Task: estimate the rev-vdW-DF2 result for the band of the symmetric Si-O stretch of O bonded to C and Si (mixed with the motion of the slab's own bonds; the lower in wavenumber of 2 such; one mode per cell) at the reacting site after the step O-H* + SiPh(OMe)3 → O-SiPh(OMe)2* + MeOH on α-cristobalite SiO2(101) slab bearing 4.9 single silanols (≡Si-OH) per square nanometer of surface (1.6 nm² surface cell) (remark: the product may have lower forms).
Answer: mean bond length ⟨r⟩ of the stretching bonds 1.654 Å